DFT results

ZrTa3Ga2 [Fmm2, orthorhombic], substitutional tin impurity at the tantalum site (next to 4 Ga, 8 Ta and 3 Zr), 1/18 substitution by v2-sregTM → density of states within about 0.4 eV of the Fermi level 0.491 states/eV per atom
HfGe5N8 [R-3m, rhombohedral], neutral hydrogen interstitial defect, 28-atom cell, μi = μi(pure element) by DFT-r2SCAN → defect formation energy 1.50 eV
Mg2Zn4GeO8 [I4/mmm, tetragonal] by DFT-PBEsol → energy of formation -1.88 eV per atom
CuIn2AsS2 [I-4m2, tetragonal], (1 0 0) face, thickness t = 6.1 Å by rev-vdW-DF2 (remark: doubtful) → work function 4.67 eV
Ta4CoSi [I422, tetragonal], neutral vacant tantalum site, 24-atom cell, μi = μi(pure element) by WC (remark: doubtful: it includes the strain energy of another functional's geometry) → defect formation energy 4.14 eV
CoAsS [Pmn2_1, orthorhombic], (0 1 0) face, thickness t = 9.1 Å by DFT-PBEsol → calculated band gap 0.00 eV [measured: bulk CoAsS (cobaltite, Pca21): band gap 0.6 eV (298 K)]
TlHfS2Cl [P2_1/m, monoclinic], (0 1 0) face, thickness t = 12.8 Å by DFT (LDA) → electron affinity 4.59 eV
Cd2HgO3 [Imm2, orthorhombic], (0 1 0) face, thickness t = 5.4 Å by DFT-PBEsol → ionization potential 5.60 eV
B11 TiAu, substitutional molybdenum impurity at the gold site, 1/16 substitution by DFT-r2SCAN → lattice constant a 3.347 Å, lattice constant c 6.021 Å, mean distance from the doped site to its 14 nearest neighbours 3.020 Å, change in volume per atom 0.195 %
PtSeTe [P-3m1], neutral Te-on-Se antisite, 24-atom cell, from the pure elements by rev-vdW-DF2 → defect formation energy -0.05 eV
Ag2Zn3Ga2 [C2/m], (100) surface, 4.3 Å film by DFT-PBEsol → work function 4.37 eV
Ru3PtNi3Ge4 [P3m1, trigonal], neutral vacant nickel site (site 3 of 3), simulation box of 33 atoms by DFT-PBEsol → density of states within about 0.4 eV of the Fermi level 0.745 states/eV per atom
Cu3AsSe4 [P-43m, cubic] by DFT-PBEsol → Poisson's ratio (Hill average) 0.370
Y3Au2Ge4 [C2/m, monoclinic] by DFT-PBEsol → density of states within about 0.2 eV of the Fermi level 0.362 states/eV per atom
YSc2PtGa3Ge2 [Amm2, orthorhombic] by SevenNet-0 (machine-learned potential) → bulk modulus 83 GPa
ScZrZn2 [Cmcm, orthorhombic], (0 1 0) face, thickness t = 9.3 Å by DFT-HSE06 → density of states within about 0.2 eV of the Fermi level 0.757 states/eV per atom